Calculated properties

Task: estimate the harmonic transition-state theory on rev-vdW-DF2 result for the elementary step AlH$_2$F* + * → AlHF* + H* on Ru(0001) (remark: this method missed its lab check on barriers).
Answer: lg(k$_{rev}$/s⁻¹) at 300 °C, site-normalised, unit coverages 12.4 and log10 of the reactive sticking coefficient at 300 °C 0.0

Q: What does harmonic transition-state theory on RPBE//rev-vdW-DF2 give for the elementary step SiH$_3$Cl* + * → SiH$_2$Cl* + H* on tetragonal MoSi$_2$(112) with Si termination?
A: The lg(k$_{rev}$/s⁻¹) at 300 °C, site-normalised, unit coverages is 0.2 and the log10 of the reactive sticking coefficient at 300 °C is -7.6.

Task: estimate the harmonic transition-state theory on optB88-vdW//rev-vdW-DF2 result for CO$_2$* dissociation to CO* + O* on C/Mo(110) with 5.3 C atoms/nm² (A = 1.12 nm²) (remark: the same calculation in rev-vdW-DF2 missed its lab check on clean surfaces' barriers; the surface itself rearranges; the layer rearranges into a lower form than its reference; the layer has a lower arrangement that the search missed).
Answer: lg(k$_{rev}$/s⁻¹) at 300 °C, site-normalised, unit coverages -3.0

Task: estimate the harmonic transition-state theory on r²SCAN+rVV10//rev-vdW-DF2 result for the reaction TiF2* → TiF* + F* on Si-terminated C49-TiSi2(021) (axes a < c < b) (remark: the same calculation in rev-vdW-DF2 missed its lab check on barriers).
Answer: lg(k$_{rev}$/s⁻¹) at 300 °C, site-normalised, unit coverages 7.5

Q: What does harmonic transition-state theory on RPBE//rev-vdW-DF2 give for adsorbed H$_2$O + adsorbed I → adsorbed HI + adsorbed OH on Si-terminated TaSi$_2$(10-12)?
A: The lg(k$_{rev}$/s⁻¹) at 300 °C, site-normalised, unit coverages is 8.6.

Q: What does harmonic transition-state theory on r²SCAN+rVV10//rev-vdW-DF2 give for the reaction Cu(dmap)2* → Cu(CH3N(CH3)CH2CH(CH2)O)(dmap)* + H* on Al-terminated θ-CuAl2(001) (dmap: 1-dimethylamino-2-propoxide) (remark: the same calculation in rev-vdW-DF2 missed its lab check on barriers; a bond is so stretched that an adsorbate may be little more than its pieces)?
A: The lg(k$_{rev}$/s⁻¹) at 300 °C, site-normalised, unit coverages is 3.2.

Task: estimate the harmonic transition-state theory on r²SCAN+rVV10//rev-vdW-DF2 result for the reaction AlH(CH3)2Br* → Al(CH3)2Br* + H* on Al-terminated γ-TiAl(110) (remark: the same calculation in rev-vdW-DF2 missed its lab check on barriers; the saddle has no imaginary mode on a rigid slab; the slab's lower magnetic state isn't used).
Answer: lg(k$_{rev}$/s⁻¹) at 300 °C, site-normalised, unit coverages 7.7

Task: estimate the harmonic transition-state theory on RPBE//rev-vdW-DF2 result for the process Al(Me-amd)(CH$_3$)$_2$_ad → Al(Me-amd)(CH$_3$)_ad + CH$_3$_ad on the Al/Co-terminated CoAl(110) slab (Me-amd: N,N'-dimethylacetamidinate).
Answer: lg(k$_{rev}$/s⁻¹) at 300 °C, site-normalised, unit coverages 7.0 and log10 of the reactive sticking coefficient at 300 °C -9.3

Q: What does harmonic transition-state theory on RPBE//rev-vdW-DF2 give for the formation of Mo(HF)(NH)F$_5$* from Mo(NH$_2$)F$_6$* on the Mo/N-terminated (001) surface of β-Mo$_2$N (remark: a bond is so stretched that an adsorbate may be little more than its pieces; only an estimate, as no saddle converged)?
A: The log10 of the reverse rate constant in s⁻¹ at 300 °C is 6.6.

Task: estimate the harmonic transition-state theory on RPBE//rev-vdW-DF2 result for the reaction SiH4* + Cl* → SiH3* + HCl* on Ni/Si-terminated NiSi(010) (axes b < a < c) (remark: a pose with a barely broken bond is lower).
Answer: lg(k$_{rev}$/s⁻¹) at 300 °C, site-normalised, unit coverages 9.5

Task: estimate the harmonic transition-state theory on RPBE//rev-vdW-DF2 result for HCOOH(ads) → COOH(ads) + H(ads) on Rh(111) at a CO precoverage of 9.9 nm⁻² (A = 1.01 nm²).
Answer: lg(k$_{rev}$/s⁻¹) at 300 °C, site-normalised, unit coverages 6.4 and log10 of the unblocked reaction probability per gas-surface encounter at 300 °C (no blocking by the layer) -18.8

Task: estimate the harmonic transition-state theory on r²SCAN+rVV10//rev-vdW-DF2 result for I2* dissociation into 2 I* on the Al/Sc-terminated Al$_3$Sc(111) surface (remark: the same calculation in rev-vdW-DF2 missed its lab check on barriers; no saddle, as the path falls straight to the products; a reactant or product has no intact minimum).
Answer: lg(k$_{rev}$/s⁻¹) at 300 °C, site-normalised, unit coverages -8.4

Q: What does harmonic transition-state theory on rev-vdW-DF2 give for AlH$_2$Cl(ads) → AlHCl(ads) + H(ads) on RhAl(110) with mixed Al/Rh termination (remark: this method missed its lab check on barriers; a bond is so stretched that an adsorbate may be little more than its pieces; an earlier saddle may be higher)?
A: The lg(k$_{rev}$/s⁻¹) at 300 °C, site-normalised, unit coverages is 11.7.

Q: What does harmonic transition-state theory on optB88-vdW//rev-vdW-DF2 give for the reaction W((CH3)3CN)* → W(CH3C(CH2)(CH3)N)* + H* on W(110) (remark: the same calculation in rev-vdW-DF2 missed its lab check on barriers; the barrier may be far too high, as the path may not begin at the reactant's lowest pose)?
A: The lg(k$_{rev}$/s⁻¹) at 300 °C, site-normalised, unit coverages is -0.3.

Task: estimate the harmonic transition-state theory on optB88-vdW//rev-vdW-DF2 result for the reaction cod* → cyclo[CH2CH2CHCHCH2CHCHCH]* + H* on Si-terminated PtSi(011) (axes b < a < c) (cod: 1,5-cyclooctadiene) (remark: the same calculation in rev-vdW-DF2 missed its lab check on barriers; the surface itself rearranges).
Answer: lg(k$_{rev}$/s⁻¹) at 300 °C, site-normalised, unit coverages -0.1

Q: What does harmonic transition-state theory on RPBE//rev-vdW-DF2 give for the surface reaction SiCl$_3$N(C(CH$_3$)(NCH(CH$_3$)$_2$))(CH(CH$_3$)$_2$)(ads) → iPr-amd(ads) + SiCl$_3$(ads) on CoSi$_2$(111) with Si termination (iPr-amd: N,N'-diisopropylacetamidinate) (remark: a lower path, on which other bonds change too, may exist)?
A: The lg(k$_{rev}$/s⁻¹) at 300 °C, site-normalised, unit coverages is -18.5 and the log10 of the reactive sticking coefficient at 300 °C is -41.1.

Q: What does harmonic transition-state theory on RPBE//rev-vdW-DF2 give for the reaction Ni(iPr-amd)2* → Ni(CH3CH(CH3)NC(CH3)NC(CH3)CH3)(iPr-amd)* + H* on Al/Ni-terminated NiAl(110) (iPr-amd: N,N'-diisopropylacetamidinate)?
A: The lg(k$_{rev}$/s⁻¹) at 300 °C, site-normalised, unit coverages is 4.7 and the log10 of the reactive sticking coefficient at 300 °C is -26.1.

Q: What does harmonic transition-state theory on optB88-vdW//rev-vdW-DF2 give for the reaction NbBr* + H* → Nb* + HBr* on Si-terminated NbSi2(10-12) (remark: the same calculation in rev-vdW-DF2 missed its lab check on barriers; the surface itself rearranges; only an estimate, as no saddle converged)?
A: The lg(k$_{rev}$/s⁻¹) at 300 °C, site-normalised, unit coverages is 12.9.

Q: What does harmonic transition-state theory on RPBE//rev-vdW-DF2 give for the reaction SiBr3Cl* → SiBr2Cl* + Br* on Si-terminated ZrSi2(021) (axes c < a < b)?
A: The lg(k$_{rev}$/s⁻¹) at 300 °C, site-normalised, unit coverages is -2.3 and the log10 of the reactive sticking coefficient at 300 °C is -10.6.

Task: estimate the harmonic transition-state theory on RPBE//rev-vdW-DF2 result for TaBr(ads) + H(ads) → Ta(ads) + HBr(ads) on Al-terminated Al$_3$Ta(110).
Answer: lg(k$_{rev}$/s⁻¹) at 300 °C, site-normalised, unit coverages 12.6

Task: estimate the harmonic transition-state theory on r²SCAN+rVV10//rev-vdW-DF2 result for SiH$_2$OC(CF$_3$)(CHC(CF$_3$)(O))_ad → hfac_ad + SiH$_2$_ad at the iridium (111) surface (hfac: hexafluoroacetylacetonate) (remark: the same calculation in rev-vdW-DF2 missed its lab check on barriers; further bonds break past the saddle).
Answer: lg(k$_{rev}$/s⁻¹) at 300 °C, site-normalised, unit coverages 7.5